C15 PrOs₂, (111) surface plane; r2SCAN+rVV10; surface energy γ 1.8 J m-2
Ni₃PtGe₄ (space group Pm), (001) surface plane, NSP calculation; r2SCAN; surface energy γ 1.4 J m-2
Ba₁₀Ga₄O (space group I222), (301) surface plane; r2SCAN+rVV10 (remark: perhaps lowered by a distortion); surface energy γ 0.4 J m-2
Ni2Pt9CuZn3Al (space group Pmmm), (001) surface; r2SCAN; surface energy γ 1.8 J m-2